[HSE06] Sr8Mn4Ge7SiO4S24 [Cm]: calculated E_g^SOC = 3.52 eV
[G0W0 from r2SCAN (with r2SCAN's spin-orbit coupling added)] PbSn(BO3)2 [R-3]: calculated smallest direct gap from G0W0 with spin-orbit coupling = 6.27 eV, calculated G₀W₀+SOC gap difference E_g(direct) − E_g(fundamental) = 0.67 eV